r2SCAN+rVV10 predicts that Pd_4 cluster on 1L-MoSe2 (most favorable lying-down configuration) has a shortest Pd-Pd distance within the cluster of 2.79 Å, a shortest distance to a surface Se atom of 2.36 Å, a net Bader charge on the cluster of 0.12 e, a net Hirshfeld spin moment on the cluster of 0.0 μB and an adhesion energy against the free cluster frozen in this shape (positive if bound) of 5.79 eV.